With HSEsol, we obtain for chalcopyrite copper aluminum ditelluride a formation energy of -0.49 eV per atom.